Simulation summary

Calculations on a neutral vacant manganese site in Ti-Mn-Ir compound TiMnIr2 [#123] (Mn-rich chemical potentials) with r2SCAN yield a formation energy E_f of 2.78 eV.
Calculations on a neutral vacant tungsten site in monoclinic yttrium oxytungstate (W-rich chemical potentials) with r2SCAN yield a formation energy E_f of 14.23 eV.
Calculations on a neutral vacant oxygen site in cesium indium oxide (Cs8In2O7) [#14] (O-rich chemical potentials) with r2SCAN yield a formation energy E_f of 3.57 eV.
With r2SCAN, we obtain for a neutral Pr vacancy in PrHI2 [R3m] (Pr-rich) a formation energy E_f of 8.09 eV.
Calculations on a neutral vacant selenium site in bismuth aluminum selenide (BiAlSe3) [#40] (Se-rich chemical potentials) with r²SCAN+rVV10 yield a formation energy E_f of 2.65 eV.
Calculations on a neutral vacant sulfur site in Sc3SiS2 [#63] (S-rich chemical potentials) with r2SCAN yield a formation energy E_f of 4.40 eV.
Calculations on a neutral vacant selenium site in Cu2BeGeSe4 [#82] (Se-rich chemical potentials) with r2SCAN yield a formation energy E_f of 2.28 eV.
With r2SCAN, we obtain for a neutral vacant nitrogen site in aluminum zirconium nitride (AlZr6N4) [#194] (N-rich chemical potentials) a formation energy E_f of 3.73 eV.
Calculations on a neutral O vacancy in SrZnNi(PO4)2 [P-1] (O-rich) with r²SCAN+U yield a formation energy E_f of 4.74 eV.
Calculations on a neutral vacant manganese site in Mn3OF5 [#12] (Mn-rich chemical potentials) with r²SCAN+U yield a formation energy E_f of 4.59 eV.
Calculations on a neutral vacant oxygen site in Ruddlesden–Popper Sr3Rh2O7 (O-rich chemical potentials) with r2SCAN yield a formation energy E_f of 2.51 eV.
With r2SCAN, we obtain for a neutral Sb vacancy in half-Heusler MgPdSb [F-43m] (Sb-rich) a formation energy E_f of 2.63 eV.
With PBEsol, we obtain for a neutral Pt vacancy in Sr3Pt2Zn [Pnma] (Pt-rich) a formation energy E_f of 1.57 eV.
Calculations on a neutral vacant oxygen site in lanthanum magnesium aluminum oxide (La8MgAl7O24) [#221] (O-rich chemical potentials) with r2SCAN yield a formation energy E_f of 0.28 eV.
Calculations on a neutral vacant gallium site in calcium gallium nitride (CaGaN) [#129] (Ga-rich chemical potentials) with r2SCAN yield a formation energy E_f of 2.68 eV.
With r²SCAN+rVV10, we obtain for a neutral vacant zinc site in zinc tin bismuth phosphide (Zn2Sn2BiP3) [#5] (Zn-rich chemical potentials) a formation energy E_f of 1.52 eV.
With r²SCAN+rVV10, we obtain for a neutral vacant sulfur site in K2Sb4S7 [#15] (S-rich chemical potentials) a formation energy E_f of 1.54 eV.
With r²SCAN+rVV10, we obtain for a neutral vacant selenium site in Bi3SbSe6 [#160] (Se-rich chemical potentials) a formation energy E_f of 1.78 eV.
Calculations on a neutral In vacancy in SrPt2InGe [P4/nmm] (In-rich) with r2SCAN yield a formation energy E_f of 1.44 eV.
Calculations on a neutral vacant nitrogen site in hafnium titanium nitride (HfTi4N6) [#12] (N-rich chemical potentials) with r2SCAN yield a formation energy E_f of 2.70 eV.
With r2SCAN, we obtain for a neutral vacant oxygen site in K2ZrGe2O7 [#15] (O-rich chemical potentials) a formation energy E_f of 3.70 eV.
Calculations on a neutral vacant silver site in silver cadmium gallium sulfide (AgCd2GaS4) [#3] (Ag-rich chemical potentials) with r2SCAN yield a formation energy E_f of 0.69 eV.
Calculations on a neutral vacant oxygen site in silver nickel palladium oxide (AgNiPd2O6) [#12] (O-rich chemical potentials) with r2SCAN yield a formation energy E_f of 1.51 eV.
Calculations on a neutral Zn vacancy in CdZn2S3 [Cmc21] (Zn-rich) with r2SCAN yield a formation energy E_f of 4.70 eV.